First-principles data

| crystal | symmetry | functional | remark | enthalpy of formation [eV atom⁻¹] |
|---|---|---|---|---|
| Co2PdAu6 | C2/m | MACE-MPA-0 (machine-learned potential) | - | 0.15 |
| Hf3NbCN2 | I4mm | HSE06 | doubtful: it includes the strain energy of another functional's geometry | -1.20 |
| ScCoC2 | P4/nmm | HSE06 | doubtful: it includes the strain energy of another functional's geometry | -0.24 |
| Mg3Pd2Ag3 | P-62m | mBEEF | doubtful: it includes the strain energy of another functional's geometry | -0.45 |